Simulation summary

Crystal  Space group  System  Functional  Remark  Result
cubic Mo3Si (211) surface  Pm-3n  outer planes as cut: Mo2/Mo2Si2/Mo2/Mo2 at depths of 0.0/0.5/1.0/2.0 Å  optB88-vdW//rev-vdW-DF2  not checked against measurements  surface energy γ 2.74 J/m^2
VSi2  P6222  (10-12) surface, outer planes as cut: V/VSi/Si/Si2 at depths of 0.0/0.4/0.8/1.2 Å  rev-vdW-DF2  not checked against measurements  surface energy γ (at mid-range chemical potentials) 2.94 J/m^2; surface energy γ (Si-poor limit) 2.89 J/m^2; surface energy γ (Si-rich limit) 2.99 J/m^2
MoSi2 (110) surface  -  C11b structure, unreconstructed  GGA-PBEsol  not checked against measurements  surface energy γ 2.44 J/m^2
substrate-free Hf0.5Zr0.5O2 film 8 cation layers thick, cut parallel to the (001) plane of the monoclinic P21/c crystal  -  alternating Hf/Zr layers, coverage of 2 H2O per 27 Å² surface cell on each side  PBEsol on r²SCAN+rVV10 geometries  the same calculation in r2SCAN+rVV10 missed its lab check  surface energy γ (mean of both faces, relative to the crystal and free H2O at 0 K) -0.14 J/m^2; ΔE per adsorbed H2O with respect to the clean film (negative when adsorption is favored) -1.464 eV
unsupported 5-cation-layer HfO2 (101) slab cleaved from the tetragonal P42/nmc phase  -  planes indexed in a 3.6 × 3.6 × 5.2 Å lattice, strained by -1.5% along both in-plane axes, bare surfaces  LDA on r²SCAN+rVV10 geometries  not checked against measurements  surface energy γ (mean of both faces, relative to the equally strained crystal) 1.33 J/m^2; energy with respect to strain-free monoclinic bulk (P21/c) 477.8 meV per cation; bulk energy difference ΔE (equally strained parent crystal minus unstrained monoclinic P21/c) 117.0 meV per cation; absolute value of the vacuum-level discontinuity across the film 0.00 eV
WSi2  I4/mmm  (211) surface, outer planes as cut: Si/Si/W/Si at depths of 0.0/0.5/0.9/1.4 Å, axes: 3.2 × 3.2 × 7.9 Å  r²SCAN+rVV10//rev-vdW-DF2  not checked against measurements  surface energy γ (at mid-range chemical potentials) 2.87 J/m^2
unsupported w-AlN(11-20) film (P6_3mc, 10 cation layers)  -  bare slab, in-plane cell relaxed, areas from the unrelaxed cell  PBEsol on r²SCAN+rVV10 geometries  not checked against measurements  surface energy γ (mean of both faces) 2.44 J/m^2; ΔE vs. bulk WZ (P63mc) 406.0 meV per cation; absolute value of the vacuum-level discontinuity across the film 0.00 eV
a free-standing (100) film of 2 cation layers cut from antipolar orthorhombic (Pbca) ZrO2  -  indexed on a 10.1 × 5.3 × 5.1 Å cell, bare  r²SCAN+rVV10  not checked against measurements  surface energy γ (mean of both faces) 1.95 J/m^2; E_rel (reference: bulk monoclinic P21/c) 1647.9 meV per cation; parent-crystal ΔE vs. bulk monoclinic (P21/c) 21.0 meV per cation; absolute value of the vacuum-level discontinuity across the film 0.00 eV
CoSi2 (153) surface  -  fluorite-type, no reconstruction, stepped surface with (111) terraces ending in a full Si-Co-Si layer, edge termination ranked most stable by PBEsol at the midpoint of the chemical potential range, minimum coordination number 5 (on Si), 1 extra Si atom per period with respect to the crystal and its terraces  RPBE on rescaled PBEsol geometries  not checked against measurements  surface energy γ (chemical potentials midway between the pure elements' limits) 1.66 J/m^2
WAl5  P6322  (10-11) surface, outer planes as cut: Al/Al/Al/Al at depths of 0.0/0.3/0.6/1.0 Å, number 1 by rising energy of 3 such terminations, which differ deeper down  RPBE//rev-vdW-DF2  not checked against measurements  surface energy γ (at mid-range chemical potentials) 1.39 J/m^2
a free-standing (111) film of 5 cation layers cut from cubic (fluorite, Fm-3m) CeO2  -  with 1 H2O taken up on each face per 51 Å² cell  r²SCAN on r²SCAN+rVV10 geometries  the same calculation in r2SCAN+rVV10 missed its lab check  surface energy γ (mean of both faces, relative to the crystal and free H2O at 0 K) 0.65 J/m^2; ΔE per adsorbed H2O with respect to the clean film (negative when adsorption is favored) -0.602 eV
cubic NiAl (501) surface  Pm-3m  unreconstructed, vicinal to Al-terminated (100), second most stable step-edge termination (PBEsol, mid-range chemical potentials), lowest-coordinated atom 6-fold Al, excess of 0.5 Al atoms per period relative to bulk plus terraces  LDA on rescaled PBEsol geometries  not checked against measurements; may include a rearrangement that the flat terrace's cell can't make  surface energy γ (chemical potentials midway between the pure elements' limits) 2.40 J/m^2